Hf₃As₂S₃ (P-62m, no. 189), neutral antisite As on the S sublattice (As_S), 24-atom simulation cell, with respect to the elemental phases; MACE-MPA-0 (machine-learned potential); formation energy: 1.78 eV
SiGe2 (P3m1), neutral Ge vacancy (site 8 of 8), 36-atom cell, Ge-rich; r²SCAN (remark: doubtful); formation energy: 2.83 eV
Ge₃N₄ (I-43d, no. 220), neutral vacancy on the Ge sublattice (V_Ge), 28-atom host supercell, Ge-rich regime; GGA-PBE (remark: doubtful: it includes the strain energy of another functional's geometry); formation energy: 7.06 eV
NiCuSb₂ (P-3m1, no. 164), neutral vacancy on the Sb sublattice (V_Sb), 36-atom simulation cell, with respect to the elemental phases; GGA-PBEsol; formation energy: 1.78 eV
PtNiAl₃ (Cm, no. 8), neutral vacancy on the Pt sublattice (V_Pt), in-plane strain: -0.5% biaxial, plane: (11-20), cell size: 30 atoms, μ_i = μ_i(pure element); revPBE (remark: doubtful: it includes the strain energy of another functional's geometry); formation energy: 2.77 eV
Li3Au (Fm-3m), neutral Au-on-Li antisite (next to 8 Li), 32-atom cell, Au-rich; PET-OMat-S (machine-learned potential); formation energy: -1.33 eV
SrCuSb (P6₃/mmc, no. 194), neutral antisite Sb on the Cu sublattice (Sb_Cu), 24-atom simulation cell, with respect to the elemental phases; r²SCAN; formation energy: 1.13 eV
In8Se5S3 (Pm), neutral S vacancy (site 3 of 3), 32-atom cell, from the pure elements; r2SCAN+D3(BJ)-ATM (remark: doubtful: it includes the strain energy of another functional's geometry); formation energy: 2.87 eV
CsCaH₃ (R-3m, no. 166), neutral vacancy on the Ca sublattice (V_Ca), biaxial ε_∥ = -1%, (111) plane in the ordered lattice's basis, cell size 45 atoms, μ_i at pure-element values; LDA; formation energy: 7.25 eV
TaWS₄ (P-3m1, no. 164), neutral antisite S on the Ta sublattice (S_Ta), 36-atom simulation cell, with respect to the elemental phases; LDA (remark: doubtful: it includes the strain energy of another functional's geometry); formation energy: 5.25 eV
NbWS₄ (Pmmn, no. 59), neutral antisite W on the Nb sublattice (W_Nb), 24-atom simulation cell, with respect to the elemental phases; PBE+D3(BJ); formation energy: 0.63 eV
Zn3InAlO6 (R3m), neutral O interstitial, 33-atom cell, from the pure elements; MACE-MPA-0+D3(BJ) (machine-learned potential); formation energy: 1.54 eV
ordered In₀.₂₅Ga₀.₇₅As (P-43m, no. 215), neutral vacancy on the As sublattice (V_As), 32-atom simulation cell, with respect to the elemental phases; r²SCAN; formation energy: 3.24 eV
cubic perovskite BaZrO₃, neutral Li interstitial defect (Liᵢ), 40-atom simulation cell, with respect to the elemental phases; GGA-PBE (remark: doubtful); formation energy: 1.59 eV
Bi₂Sb₂SeSTe₄, neutral vacancy on the Te sublattice (V_Te) (site 4 of 4) in a sheet, 20-atom simulation cell, with respect to the elemental phases; r2SCAN+D3(BJ) (remark: doubtful: it includes the strain energy of another functional's geometry); formation energy: 1.49 eV
GaBAs₂ (R3m, no. 160), neutral antisite Ga on the As sublattice (Ga_As) (next to 1 B), 28-atom simulation cell, with respect to the elemental phases; PBE+D3(BJ) (remark: doubtful: it includes the strain energy of another functional's geometry); formation energy: 1.45 eV
MoRu (P-6m2, no. 187), neutral antisite Mo on the Ru sublattice (Mo_Ru), biaxially strained by +1.2% in the (0001) plane, supercell of 36 atoms, molybdenum-rich; PET-OMat-S (machine-learned potential); formation energy: 0.82 eV
CoZnTe2 (P-4m2), neutral Co interstitial, under +3% of biaxial strain in the (001) plane, 32-atom cell, from the pure elements; r²SCAN (remark: doubtful: it includes the strain energy of another functional's geometry); formation energy: 1.37 eV
Janus PtSSe, neutral antisite S on the Se sublattice (S_Se), 27-atom simulation cell, with respect to the elemental phases; r²SCAN (remark: doubtful: it includes the strain energy of another functional's geometry); formation energy: -0.07 eV
K₂PdCl₄ (P4/mmm, no. 123), neutral vacancy on the Cl sublattice (V_Cl), 28-atom simulation cell, with respect to the elemental phases; MACE-MPA-0 (machine-learned potential); formation energy: 2.24 eV
Ti3Pt2Pd3Si8 (Pm), neutral Pt vacancy (11-fold site), 32-atom cell, from the pure elements; PET-MAD-S 1.6 (machine-learned potential); formation energy: 2.37 eV
In₂Ga₃Al₂As₇ (P1, no. 1), neutral vacancy on the As sublattice (V_As) (next to 2 Ga and 2 In), 28-atom simulation cell, with respect to the elemental phases; PBE+D3(BJ) (remark: doubtful: it includes the strain energy of another functional's geometry); formation energy: 2.44 eV
zinc-blende GaN, neutral vacancy on the Ga sublattice (V_Ga), 32-atom host supercell, N-rich regime; GGA-PBE; formation energy: 6.00 eV
In3PSb2 (P3m1), neutral Sb vacancy (site 1 of 2), 24-atom cell, from the pure elements; MACE-MPA-0 (machine-learned potential); formation energy: 1.66 eV
NbW₂S₆, neutral antisite S on the W sublattice (S_W) (site 1 of 2) in a sheet, 27-atom simulation cell, with respect to the elemental phases; r2SCAN+SOC (remark: doubtful: it includes the strain energy of another functional's geometry); formation energy: 5.08 eV
wurtzite CdS (P6₃mc, no. 186), neutral vacancy on the S sublattice (V_S), 36-atom host supercell, S-rich regime; optB88-vdW (remark: doubtful: it includes the strain energy of another functional's geometry); formation energy: 2.75 eV
Cu2GaAlSe4 (I-4), neutral Cu vacancy (site 1 of 2), 40-atom cell, from the pure elements; LDA (remark: doubtful: it includes the strain energy of another functional's geometry); formation energy: 0.54 eV
GaAl₅As₄Sb₂ (P1, no. 1), neutral vacancy on the Sb sublattice (V_Sb) (next to 3 Al and 1 Ga), 24-atom simulation cell, with respect to the elemental phases; PBE+D3(BJ) (remark: doubtful: it includes the strain energy of another functional's geometry); formation energy: 3.01 eV
ordered W₀.₅Mo₀.₅S₂ (P-6m2, no. 187), neutral Cu interstitial defect (Cuᵢ), in-plane strain: +3% biaxial, plane: (0001), cell size: 24 atoms, μ_i = μ_i(pure element); PBE+D3(BJ); formation energy: 1.39 eV
Hf₂MoWO₁₀ (Cm, no. 8), neutral vacancy on the Hf sublattice (V_Hf) (site 1 of 2), 28-atom simulation cell, with respect to the elemental phases; GGA-PBEsol; formation energy: 13.58 eV
GeSi₁₁ (P3m1, no. 156), neutral vacancy on the Ge sublattice (V_Ge), 48-atom host supercell, Si-rich regime; GGA-PBEsol (remark: doubtful: it includes the strain energy of another functional's geometry); formation energy: 3.58 eV
NbMoN₂ (P-6m2, no. 187), neutral vacancy on the N sublattice (V_N), 48-atom simulation cell, with respect to the elemental phases; GGA-PBEsol; formation energy: 0.66 eV